Computed values

Q: What does ωB97M-V//PBE0-D3(BJ) give for the gas-phase reaction MoEt6 + NH3 → MoEt5(NH2) + C2H6 (remark: not checked against measurements)?
A: The ΔH(298 K) of reaction is -99.5 kJ mol⁻¹, the Gibbs free energy change of the reaction at 298 K and 1 bar is -94 kJ mol⁻¹, the Gibbs free energy change of the reaction at 500 K and 1 bar is -93 kJ mol⁻¹ and the Gibbs free energy change of the reaction at 700 K and 1 bar is -92 kJ mol⁻¹.